Calculated properties

MgHfSiO5 [Cc], on the lattice of MgTiSiO5 | r2SCAN (remark: without LO-TO splitting) | highest-frequency Γ mode without LO–TO splitting 1057 cm-1
SrZnPt2Sn [I-4m2] | GAM (remark: without LO-TO splitting) | highest-frequency Γ mode without LO–TO splitting 145 cm-1
CaSn2Se3 [Immm] | AM05 (remark: doubtful) | average electronic part of the relative permittivity 17.59 | polarization-averaged long-wavelength refractive index 4.193
Ba2Sb [I4/mmm], -1.5% uniaxial strain along [110] | optB88-vdW (remark: doubtful) | DOS near EF (about ±0.2 eV) 0.619 states/eV per atom
MoCu2Au2 [P-3m1] | EAM (force field) | G_Hill 29.21 GPa | polycrystalline Young's modulus (Hill) 81.50 GPa | c11 181.5 GPa | c12 121.7 GPa | c13 93.21 GPa | c33 187.5 GPa
NaLi2Zr3Rh3Sn3 [Imm2] | HISS | polycrystalline shear wave velocity 3.097 km s⁻¹ | Debye temperature (elastic) 400.4 K
Pb4CdS5 [I4/m] | BLYP | volume 28 Å³/atom
NbAsP [P4/nmm], on the lattice of HfAsP | r2SCAN | intrinsic resistivity at 300 K 56 micro-ohm cm